Simulation summary

r²SCAN gives In on Hf's site next to S on O's site in monoclinic HfO2 in P21/c (charge +1, on the O site with 3 Hf at 2.04 to 2.14 Å) (remark: such values missed their lab check) an O 1s binding energy shift relative to defect-free bulk in the initial-state approximation (single atom 5.2 Å from the defect centre) of 0.33 eV. r²SCAN gives P on Si's site next to a vacancy of Zr in ZrSiO4 in I41/amd (charge -3) (remark: such values missed their lab check) an initial-state O 1s core-level binding-energy shift relative to the perfect crystal, averaged over 2 atoms 4.6 Å from the defect center of -0.54 eV. r²SCAN predicts that In on Zn's site next to Na on Zn's site in wurtzite ZnO in P63mc (charge 0) (remark: such values missed their lab check) has an O 1s binding energy shift relative to defect-free bulk in the initial-state approximation (single atom 1.3 Å from the defect centre) of -0.18 eV, an O 1s binding energy shift relative to defect-free bulk in the initial-state approximation (single atom 2.2 Å from the defect centre) of -0.62 eV, an initial-state O 1s core-level binding-energy shift relative to the perfect crystal, averaged over 2 atoms 2.7 Å from the defect center of 0.48 eV, an initial-state O 1s core-level binding-energy shift relative to the perfect crystal, averaged over 2 atoms 3.3 Å from the defect center of -0.92 eV, an O 1s binding energy shift relative to defect-free bulk in the initial-state approximation (single atom 3.5 Å from the defect centre) of 0.43 eV and an O 1s binding energy shift relative to defect-free bulk in the initial-state approximation (single atom 4.5 Å from the defect centre) of 0.00 eV. r²SCAN gives Mg on Ga's site next to Sn on Ga's site in beta-Ga2O3 in C2/m (charge 0, on the Ga site with 6 O at 1.94 to 2.07 Å) (remark: such values missed their lab check) an O 1s binding energy shift relative to defect-free bulk in the initial-state approximation (single atom 3.3 Å from the defect centre) of -0.75 eV, an initial-state O 1s core-level binding-energy shift relative to the perfect crystal (single atom 3.4 Å from the defect center, lower value of the 2 inequivalent sites at that distance) of -0.49 eV and an initial-state ΔE_B(O 1s) w.r.t. perfect crystal (avg. of 2 atoms at r = 3.4 Å from defect center, higher-valued of 2 site types at this r) of 0.43 eV.